Compound	Space group	Method	Distance between the nearest ruthenium and germanium atoms [Å]	Distance between the nearest lanthanum and ruthenium atoms [Å]
LaRu2Ge2	I4/mmm	DFT-r2SCAN	2.44	3.33